First-principles data

[DFT (r2SCAN)] La₂Co₂NiPtAs₄ [C222, no. 21] (remark: doubtful: the cell and its end members may not have kept one structure): energy of mixing ΔE_mix (reference states: LaCoNiAs₂ and LaCoPtAs₂, both in space group I-4m2) = -3.647 meV/atom